Task: estimate the r2SCAN-D4//ωB97X-D3(BJ) result for the gas-phase dissociative electron attachment e⁻ + Ti(MeCp)I3 → Ti(MeCp)I2⁻ + I (remark: not checked against measurements).
Answer: thermodynamic threshold (T = 0 K) 0.70 eV

Q: What does B2GP-PLYP-D3(BJ)//ωB97X-D3(BJ) give for the gas-phase DEA reaction SnH2Br2 + e⁻ → SnH2Br + Br⁻ (remark: not checked against measurements)?
A: The thermodynamic threshold (T = 0 K) is 0.08 eV.

Q: What does ωB97M-V//ωB97X-D3(BJ) give for dissociative electron capture by gaseous SnCl3(NCO) to form the SnCl3⁻ anion and neutral NCO (remark: not checked against measurements)?
A: The thermodynamic threshold (T = 0 K) is -0.62 eV.

Task: estimate the PBE0-D3(BJ)//ωB97X-D3(BJ) result for the gas-phase dissociative ionization e⁻ + CF3OO → CF3 + O2⁺ + 2 e⁻ (parent molecule: trifluoromethylperoxyl radical) (remark: not checked against measurements).
Answer: thermodynamic threshold (T = 0 K) 13.90 eV

Q: What does PBE0-D3(BJ)//ωB97X-D3(BJ) give for the gas-phase dissociative electron attachment e⁻ + InHEt → InEt⁻ + H (remark: not checked against measurements)?
A: The thermodynamic threshold (T = 0 K) is 1.15 eV.

Task: estimate the PBE0-D3(BJ)//ωB97X-D3(BJ) result for the gas-phase dissociative ionization e⁻ + Ge(allyl)Me3 → GeMe3 + allyl⁺ + 2 e⁻ (remark: not checked against measurements).
Answer: thermodynamic threshold (T = 0 K) 10.85 eV

Q: What does r2SCAN-D4//ωB97X-D3(BJ) give for the gas-phase dissociative ionization e⁻ + WCl3 → WCl2 + Cl⁺ + 2 e⁻ (remark: not checked against measurements; a ground state's spin is unsure)?
A: The thermodynamic threshold (T = 0 K) is 17.55 eV.

Task: estimate the ωB97M-V//ωB97X-D3(BJ) result for the gas-phase dissociative ionization e⁻ + BrCl → Br + Cl⁺ + 2 e⁻ (remark: not checked against measurements).
Answer: thermodynamic threshold (T = 0 K) 15.14 eV

Q: What does CCSD(T)//ωB97X-D3(BJ) give for the gas-phase reaction e + BH2F → BHF + H⁺ + 2e (remark: not checked against measurements)?
A: The thermodynamic threshold (T = 0 K) is 18.06 eV.

Q: What does B2GP-PLYP-D3(BJ)//ωB97X-D3(BJ) give for the gas-phase ion-pair formation e⁻ + AlMe2(CH2SiMe3) → AlMe2⁺ + CH2SiMe3⁻ + e⁻ (remark: not checked against measurements)?
A: The thermodynamic threshold (T = 0 K) is 8.88 eV.

Q: What does r2SCAN-D4//ωB97X-D3(BJ) give for the gas-phase dissociative electron attachment e⁻ + nBuNH2 → nBu⁻ + NH2 (parent molecule: butylamine) (remark: not checked against measurements)?
A: The thermodynamic threshold (T = 0 K) is 3.44 eV.

Q: What does B2GP-PLYP-D3(BJ)//ωB97X-D3(BJ) give for the gas-phase ion-pair formation e⁻ + InEt3 → InEt2⁺ + C2H5⁻ + e⁻ (remark: not checked against measurements)?
A: The thermodynamic threshold (T = 0 K) is 8.35 eV.

Task: estimate the r2SCAN-D4//ωB97X-D3(BJ) result for the gas-phase reaction e + SiFClBrI → SiFBrI + Cl⁺ + 2e (remark: not checked against measurements).
Answer: thermodynamic threshold (T = 0 K) 17.51 eV

Task: estimate the CCSD(T)//ωB97X-D3(BJ) result for the gas-phase dissociative ionization e⁻ + Nb(NtBu)H → Nb(NtBu)⁺ + H + 2 e⁻ (remark: not checked against measurements; some of this molecule's thresholds have a large triples correction).
Answer: thermodynamic threshold (T = 0 K) 9.32 eV

Q: What does ωB97M-V//ωB97X-D3(BJ) give for the gas-phase dissociative electron attachment e⁻ + Hf(OMe)4(CO) → Hf(OMe)4⁻ + CO (remark: not checked against measurements)?
A: The thermodynamic threshold (T = 0 K) is 0.87 eV.

Task: estimate the ωB97M-V//ωB97X-D3(BJ) result for the gas-phase reaction e + HfFCl3 → HfCl3 + F⁺ + 2e (remark: not checked against measurements).
Answer: thermodynamic threshold (T = 0 K) 24.28 eV